Computed values

Cs2CeBi2S6 [C2/m]
functional: r²SCAN+rVV10
E_f: -1.24 eV atom⁻¹

Mn2Co4Sn2C [I4/mmm]
functional: r²SCAN
E_f: -0.02 eV atom⁻¹

Li3FeIn2O6 [C2/m]
functional: r²SCAN+U
E_f: -1.96 eV atom⁻¹

C2H6MnO6P2 [P-1]
functional: r²SCAN+rVV10
E_f: -1.32 eV atom⁻¹